According to r2SCAN+rVV10, Ag₂MnGeSe₄ in Pmn2₁, #31 has an energy above the hull (EAH) of 21 meV/atom, an energy of cohesion of 3.47 eV atom⁻¹ and a mass per unit volume of 5.48 g/cc. At the r2SCAN+rVV10 level, Ba₅RhP in P2₁/m, #11 shows a net magnetic moment μ of 0.00 Bohr magnetons per atom. According to r2SCAN+rVV10, C₁₄H₁₈O₈ in P2₁, #4 has a mh* (∥ b) of 23 m_0. At the r²SCAN level, La₄IrAu in P2₁/m, #11 shows a formation energy of -0.63 eV atom⁻¹.